{"compound": "LiHf3N4", "space_group": "Pm-3m", "system": "(110) surface", "method": "r²SCAN", "vacuum work function [eV]": 2.8}
{"compound": "monoclinic TlBiSi2O6", "space_group": "C2/c", "method": "HSE06", "computed direct gap Eg^dir [eV]": 4.15}
{"compound": "monoclinic Al2GeO5", "space_group": "C2/c", "method": "HSE06", "computed E_gap [eV]": 6.2}
{"compound": "monoclinic Ba23CdIn16P32 (barium cadmium indium phosphide)", "space_group": "P2", "system": "spin polarization neglected", "method": "HSEsol", "theoretical density [g/cc]": 4.85}
{"compound": "orthorhombic SrCaTiO4 (strontium calcium titanium oxide)", "space_group": "Pbcm", "method": "HSE06", "computed direct gap Eg^dir [eV]": 3.65, "computed band-gap energy (incl. SOC) [eV]": 3.65, "theoretical density [g/cc]": 4.39, "ΔE vs. competing phases [meV/atom]": 34}
{"compound": "ZrZnAsN", "space_group": "Pmmn", "method": "r²SCAN", "modulus of rigidity (G) [GPa]": 51, "elastic modulus (E) [GPa]": 133}
{"compound": "Ca15OsO16", "space_group": "Cmmm", "method": "the study of doping limits (r²SCAN, against HSE06's band edges)", "n-type doping limit below the conduction band minimum [eV]": 3.67, "p-type Fermi level limit above Ev [eV]": -0.63}
{"compound": "orthorhombic Co2MnGe (cobalt manganese germanide)", "space_group": "Imm2", "method": "r²SCAN", "theoretical density [g/cc]": 8.37, "ΔE vs. competing phases [meV/atom]": 149, "cohesive energy (E_coh) [eV atom⁻¹]": 4.25, "electronic DOS g(EF) [per eV per atom]": 0.50}